According to r2SCAN shifted to the HSE06 gap, Rb2BiMg3F12 in #166 has a birefringence Δn at long wavelengths of 0.002, a birefringence at 589 nm of 0.033 and a photon energy hν at the 1 per micron onset of direct absorption of 1.59 eV.

According to r2SCAN+rVV10 shifted to the HSE06 gap, Ba3NS in #15 has a birefringence Δn at long wavelengths of 0.389, a birefringence at 589 nm of 0.676 and a photon energy hν at the 1 per micron onset of direct absorption of 0.41 eV.